Hf3ZrC4 (R-3m) was studied in r2SCAN, where its density ρ equals 11.08 g cm⁻³, its energy above the lowest-energy combination of other phases equals 2 meV atom⁻¹, its cohesive energy (E_coh) equals 7.97 eV atom⁻¹ and its N(EF) equals 0.12 per eV per atom.

Within r2SCAN+rVV10, Cd₃Se₂S (Cc) is found to have a density ρ of 5.36 g cm⁻³, an energy above the lowest-energy combination of other phases of 3 meV atom⁻¹ and a cohesive energy (E_coh) of 2.82 eV atom⁻¹.

MnUO₄ (Pbcn) was studied in r2SCAN, where its density ρ equals 7.90 g cm⁻³, its energy above the lowest-energy combination of other phases equals -4 meV atom⁻¹ and its cohesive energy (E_coh) equals 6.27 eV atom⁻¹. In the lab, MnUO4 (Imma) shows a density of 7.38 g/cm³ (directly measured, about 2% below X-ray density).

Within r2SCAN+rVV10, Li₇Be₄Mo₉Si₁₄N₃₆ (Cm) is found to have a density ρ of 4.62 g cm⁻³, an energy above the lowest-energy combination of other phases of 16 meV atom⁻¹, a cohesive energy (E_coh) of 5.76 eV atom⁻¹ and a N(EF) of 0.04 per eV per atom.

RaNbO₃ (Cmcm) was studied in r2SCAN+rVV10, where its density ρ equals 8.48 g cm⁻³, its energy above the lowest-energy combination of other phases equals 42 meV atom⁻¹, its cohesive energy (E_coh) equals 6.45 eV atom⁻¹ and its N(EF) equals 0.24 per eV per atom.

Ba₆Ti₄Nb₄O₁₉ (Fmm2) was studied in r2SCAN, where its density ρ equals 6.19 g cm⁻³, its energy above the lowest-energy combination of other phases equals 32 meV atom⁻¹, its cohesive energy (E_coh) equals 6.48 eV atom⁻¹ and its N(EF) equals 0.07 per eV per atom.

Within r2SCAN, BaLa₃Sc₂Mg₂Ge₄H₃ (P4/nmm) is found to have a density ρ of 5.12 g cm⁻³, a cohesive energy (E_coh) of 3.96 eV atom⁻¹ and a N(EF) of 0.159 per eV per atom.

Within r2SCAN+D4, UO₂(SeO₃) (C2/c) is found to have a density ρ of 5.67 g cm⁻³.

Within r2SCAN+U, WAs₂O₇ (P1) is found to have a density ρ of 5.18 g cm⁻³.

Within r2SCAN, ScHfAl (Cmmm) (no spin) is found to have a density ρ of 6.76 g cm⁻³, a cohesive energy (E_coh) of 4.92 eV atom⁻¹ and a N(EF) of 1.084 per eV per atom.

Within r2SCAN, CdPoO₃ (R3c) is found to have a density ρ of 8.18 g cm⁻³ and a cohesive energy (E_coh) of 3.50 eV atom⁻¹.

Within r2SCAN, MgBeS₂ (I4̄2d) is found to have a density ρ of 2.23 g cm⁻³, an energy above the lowest-energy combination of other phases of 63 meV atom⁻¹ and a cohesive energy (E_coh) of 4.24 eV atom⁻¹.

BaBr₂ (P3̄m1) was studied in r2SCAN+rVV10, where its density ρ equals 4.01 g cm⁻³, its energy above the lowest-energy combination of other phases equals 151 meV atom⁻¹ and its cohesive energy (E_coh) equals 4.14 eV atom⁻¹. In the lab, BaBr2 (Pnma) shows a cohesive energy of 3.97 eV per atom. In the lab, BaBr2 (orthorhombic, Pnma) shows a density of 4.79 g/cm³ (298 K).

Within r2SCAN, Cs₂PbHf₂O₆ (R3) is found to have a density ρ of 7.17 g cm⁻³, an energy above the lowest-energy combination of other phases of 35 meV atom⁻¹ and a cohesive energy (E_coh) of 5.79 eV atom⁻¹.

Within r2SCAN, In₂O₃ (Pnma) is found to have a density ρ of 7.78 g cm⁻³, an energy above the lowest-energy combination of other phases of 223 meV atom⁻¹ and a cohesive energy (E_coh) of 4.29 eV atom⁻¹. In the lab, In2O3 (cubic, Ia-3) shows a density of 7040 kg/m³ and a cohesive energy of 4.4626 eV per atom (0 K).

CaCo7Si3 (P4/nmm) was studied in r2SCAN, where its density ρ equals 6.33 g cm⁻³, its energy above the lowest-energy combination of other phases equals 24 meV atom⁻¹, its cohesive energy (E_coh) equals 4.78 eV atom⁻¹ and its N(EF) equals 0.41 per eV per atom.